Calculated properties

Calculations on the reaction SiHCl3(g) → SiHCl2* + Cl* (dissociative adsorption) at the two atoms of one dimer (bare Si and bare Si) on Si(001) 2×1 surface, H-terminated away from the reaction site, with one Ga atom immediately beneath the site (2.36 nm² cell) with HSE06-D3(BJ)//r2SCAN+rVV10 (remark: not checked against measurements) yield an adsorption energy before reaction (negative if bound) of -0.55 eV and an energy of reaction, from isolated reactants to product of -1.83 eV.
With HSE06-D3(BJ)//r2SCAN+rVV10, we obtain for the reaction O-WF5* + H2O → O-WF4(OH)* + HF (co-reactant's ligand exchange; following O-H* + WF6 → O-WF5* + HF; the grafted W is bonded to one O of the surface) on α-cristobalite SiO2(101) with 4.9 single silanols per nm² (1.63 nm² cell) (remark: not checked against measurements) an adsorption energy before reaction (negative if bound) of -0.73 eV, a net reaction energy including product desorption, from separated reactants to separated products of 0.02 eV, a reaction energy from separated reactants to separated products, best site found of -0.10 eV, an energy change from separated reactants to products still adsorbed on the surface of 0.20 eV and a desorption energy of the gas-phase product of -0.18 eV.
Calculations on the etch step (*Ge)3GeCl + H(g) → (*Ge)2GeHCl + *Ge• (H• breaking the Ge-Ge back bond) on Ge(111) with one Cl on each top Ge atom (1.25 nm² cell) with rev-vdW-DF2//r2SCAN+rVV10 (remark: not checked against measurements) yield an adsorption energy before reaction (negative if bound) of -0.06 eV.
With rev-vdW-DF2//r2SCAN+rVV10, we obtain for the reaction O-MoO2Cl* + H2O → O-MoO2(OH)* + HCl (co-reactant's ligand exchange; following O-H* + MoO2Cl2 → O-MoO2Cl* + HCl; the grafted Mo is bonded to two O of the surface) on hydroxylated monoclinic HfO2(-111) with 2.3 terminal and 2.3 bridging OH/nm² (1.31 nm² cell) (remark: not checked against measurements) an adsorption energy before reaction (negative if bound) of -1.28 eV, a net reaction energy including product desorption, from separated reactants to separated products of 0.27 eV, an energy change from separated reactants to products still adsorbed on the surface of 0.04 eV and a desorption energy of the gas-phase product of 0.23 eV.
With HSE06-D3(BJ)//r2SCAN+rVV10, we obtain for the ligand transfer F* + GaCl3 → Cl* + GaFCl2, which hands Cl to a top Ga atom (originally bonded to 3 F and 2 O) on fluorinated β-Ga2O3(010), θ(F) = 11.6 nm⁻² (1.37 nm² cell) (remark: not checked against measurements; the surface is metastable, as it has a lower form) an adsorption energy before reaction (negative if bound) of -1.88 eV and a reaction energy with products still adsorbed, relative to the separated reactants of -1.46 eV.
Calculations on the reaction P(SiH3)3(g) + Cl* → P(SiH3)2* + SiH3Cl(g) (exchange with a surface group; the two bonds swap partners) at a surface Si atom on Cl/Si(110) (1.25 nm² cell) with ωB97M-V//r2SCAN+rVV10 (remark: not checked against measurements; includes the strain of a crowded layer) yield an adsorption energy before reaction (negative if bound) of -0.47 eV, a net reaction energy including product desorption, from separated reactants to separated products of 0.39 eV, an energy change from separated reactants to products still adsorbed on the surface of 0.14 eV and a desorption energy of the gas-phase product of 0.25 eV.
Calculations on the reaction GeH4(g) + Cl* → H* + GeH3Cl(g) (exchange with a surface group; the two bonds swap partners) at a surface Ge atom next to Si on chlorine-passivated silicon (001) surface with 2×1 periodicity (2.36 nm² cell) with r2SCAN+rVV10 (remark: not checked against measurements) yield an adsorption energy before reaction (negative if bound) of -0.14 eV, a net reaction energy including product desorption, from separated reactants to separated products of 0.02 eV, an energy change from separated reactants to products still adsorbed on the surface of 0.05 eV and a desorption energy of the gas-phase product of -0.03 eV.
With r2SCAN+rVV10, we obtain for the etch step (*N)2SiF2 + H2O(g) → (*N)SiF2(OH) + *NH (H2O breaking the Si-N back bond; once the site has reacted with 1 HF; the site also has a dative bond to *NH) on amorphous Si3N4 with 4.3 NH2 and 4.3 NH per nm² (at the Si that starts bonded to F at 1.64, F at 1.68, N at 1.86, N at 1.96 and N at 1.97 Å, whose 1.96 Å bond breaks, 1.16 nm² cell) (remark: not checked against measurements; one patch of a glass that a learned potential made; one site of one small amorphous model; the surface is metastable, as it has a lower form) a reactant adsorption energy (negative if bound) of -0.75 eV.